{"formula": "CdGa2HfO6", "sg": "P-3m1", "case": "(10-10) surface plane, film thickness 5.9 Å", "xc": "DFT (PBEsol)", "ionization energy [eV]": 5.87}
{"formula": "HfNbMnCo", "sg": "F-43m", "case": "(110) surface plane, film thickness 6.5 Å", "xc": "optB88-vdW", "computed band gap [eV]": 0.00}
{"formula": "Ga7AlP8", "sg": "Cm", "case": "neutral point defect V_P (site 1 of 8), 32 atoms per supercell", "xc": "r2SCAN meta-GGA", "mean outward shift of the defect site's first shell of neighbours [Å]": -0.247, "largest shift of a host atom [Å]": 0.533}
{"formula": "V5RuSi2", "sg": "P-4m2", "case": "Ge substituting for Si, 1 in 8", "xc": "r2SCAN meta-GGA", "density of states within about 0.4 eV of the Fermi level [states/eV per atom]": 0.554}
{"formula": "Co5NiAl6", "sg": "Immm", "xc": "r2SCAN meta-GGA", "spin polarisation near the Fermi level [%]": 45.13, "largest spin moment on one atom [μB]": 0.607}
{"formula": "CaMg2PAs", "sg": "P3m1", "case": "neutral point defect As_i, 30 atoms per supercell", "xc": "r2SCAN meta-GGA", "net spin moment of the cell [μB]": 1, "largest spin moment on one atom [μB]": 0.200}
{"formula": "MgFe2O4", "sg": "P2/m", "measured": "MgFe2O4 (spinel, Fd-3m): ordered moment = 2.48 μB (for Fe, Fe3+ on octahedral B site, 14 mol% Mg on A sites, neutron diffraction)", "xc": "r2SCAN meta-GGA", "largest spin moment on one atom [μB]": 3.652}
{"formula": "beta-lead dioxide", "sg": "P42/mnm", "case": "point defect Nb_Pb, substitution level 1/8", "xc": "r2SCAN meta-GGA", "lattice constant a [Å]": 4.976, "lattice constant c [Å]": 3.402, "mean distance from the doped site to its 6 nearest neighbours [Å]": 2.014, "change in volume per atom [%]": -1.028}
{"formula": "PtCu2", "sg": "I41/amd", "case": "(001) surface plane, film thickness 11.1 Å", "xc": "DFT (PBEsol)", "density of states within about 0.2 eV of the Fermi level [states/eV per atom]": 0.480}
{"formula": "Ga4Al2PAs5", "sg": "Pm", "case": "neutral point defect V_Al (site 1 of 2), 24-atom host supercell, chemical potentials taken from the elemental phases", "xc": "PET-OMat-S+D3(BJ) (machine-learned potential)", "defect formation energy [eV]": 3.50}
{"formula": "1T-zirconium ditelluride", "sg": "P-3m1", "case": "point defect Sr_Zr, substitution level 1/9", "xc": "HSE06 hybrid DFT", "remark": "doubtful", "density of states within about 0.4 eV of the Fermi level [states/eV per atom]": 0.226}
{"formula": "SrCa4S5", "sg": "C2/m", "case": "neutral point defect Li_i, 30-atom host supercell, chemical potentials taken from the elemental phases", "xc": "BLYP", "remark": "doubtful: it includes the strain energy of another functional's geometry", "defect formation energy [eV]": 1.21}
{"formula": "WNi2", "sg": "P6/mmm", "case": "(10-10) surface plane, film thickness 3.5 Å", "xc": "HISS", "computed band gap [eV]": 0.00}
{"formula": "Co2Fe", "sg": "I4/mcm", "case": "(101) surface plane, film thickness 3.4 Å", "xc": "DFT (PBEsol)", "density of states within about 0.2 eV of the Fermi level [states/eV per atom]": 1.206, "spin polarisation near the Fermi level [%]": -69.56, "largest spin moment on one atom [μB]": 2.869}
{"formula": "SrMg3Hf2Zr2Sb8", "sg": "C2/m", "xc": "HSE06 hybrid DFT", "remark": "doubtful: it includes the strain energy of another functional's geometry", "energy of formation [eV/atom]": -0.57}
{"formula": "HgZnSe2", "sg": "Pna21", "case": "(100) surface, 14.3 Å film", "xc": "HLE16", "electron affinity [eV]": 5.53}